| Compound | Space group | Case | Functional | Result | lab value |
|---|---|---|---|---|---|
| Al2O3 (alumina) | C2/m, No. 12 | - | r²SCAN | mass per unit volume 3.748 g/cm³; average distance from each atom to its closest neighbor 1.802 Å; lattice constant a 13.72 Å; lattice parameter b 2.895 Å; c-axis lattice parameter 7.151 Å; conventional-cell β 107.3 ° | Al2O3 (corundum, R-3c): density = 4 g/cm³ (ruby) |
| GeSi5C6 | P-4m2, No. 115 | - | r²SCAN | mass per unit volume 3.729 g/cm³; average distance from each atom to its closest neighbor 1.895 Å; lattice constant a 3.105 Å; c-axis lattice parameter 13.17 Å; mean Ge-site bond distance (CN = 4) 1.955 Å | - |
| GeSn5C2 | Pm, No. 6 | - | PBEsol | mass per unit volume 6.732 g/cm³; average distance from each atom to its closest neighbor 2.217 Å; lattice constant a 5.224 Å; lattice parameter b 3.325 Å; c-axis lattice parameter 9.872 Å; conventional-cell β 96.82 ° | - |
| TaNi3Ge2 | P6_3/mmc, No. 194 | - | r²SCAN | mass per unit volume 10.86 g/cm³; average distance from each atom to its closest neighbor 2.434 Å; lattice constant a 4.010 Å; c-axis lattice parameter 11.03 Å; mean Ta-site bond distance (CN = 14) 2.754 Å | - |
| TaV3Cu2 | C2/m, No. 12 | - | r²SCAN | mass per unit volume 9.407 g/cm³; average distance from each atom to its closest neighbor 2.543 Å; lattice constant a 7.989 Å; lattice parameter b 6.496 Å; c-axis lattice parameter 6.578 Å; conventional-cell β 107.6 ° | - |
| PbGeSi | P-3m1 | - | r²SCAN | mass per unit volume 6.406 g/cm³; average distance from each atom to its closest neighbor 2.508 Å; lattice constant a 3.784 Å; c-axis lattice parameter 12.88 Å; mean Pb-site bond distance (CN = 4) 3.541 Å | - |
| SrMg3PbN4 | P-1, No. 2 | P1 chemical order, 27% hetero-pairs | HSE06 | mass per unit volume 5.409 g/cm³; average distance from each atom to its closest neighbor 2.160 Å; lattice constant a 6.248 Å; lattice parameter b 6.474 Å; c-axis lattice parameter 6.956 Å | - |
| AgCd2GaO4 | Aem2, No. 39 | - | r²SCAN | mass per unit volume 6.444 g/cm³; average distance from each atom to its closest neighbor 1.994 Å; lattice constant a 6.895 Å; lattice parameter b 6.854 Å; c-axis lattice parameter 10.17 Å | - |
| GaAlSTeSe | P1, No. 1 | P1 chemical order, 36% hetero-pairs | HSE06 | mass per unit volume 4.150 g/cm³; average distance from each atom to its closest neighbor 2.336 Å; lattice constant a 6.912 Å; lattice parameter b 8.025 Å; c-axis lattice parameter 10.52 Å | - |
| CdAl2Te4 | P-42m | - | HSE06 | mass per unit volume 4.888 g/cm³; average distance from each atom to its closest neighbor 2.672 Å; lattice constant a 5.990 Å; c-axis lattice parameter 6.408 Å; mean Cd-site bond distance (CN = 4) 2.823 Å | CdAl2Te4 (defect chalcopyrite or defect stannite): density = 5.1 g/cm³ (298 K) |
| Mg3Y3ZnSi2 | P-62m | - | PBEsol | mass per unit volume 4.057 g/cm³; average distance from each atom to its closest neighbor 2.827 Å; lattice constant a 7.110 Å; c-axis lattice parameter 4.311 Å; mean Zn-site bond distance (CN = 9) 2.844 Å | - |
| PtPdCo3 | Imm2, No. 44 | - | PBEsol | mass per unit volume 12.82 g/cm³; average distance from each atom to its closest neighbor 2.442 Å; lattice constant a 2.628 Å; lattice parameter b 3.527 Å; c-axis lattice parameter 13.37 Å; mean Co-site bond distance (CN = 12) 2.556 Å | - |